{"compound": "monoclinic LiCuGeS3", "space_group": "P21/m, monoclinic", "method": "r2SCAN+rVV10", "E above hull [meV atom⁻¹]": 89, "crystal binding energy relative to isolated atoms [eV atom⁻¹]": 3.81, "D_calc [g/cm³]": 3.39}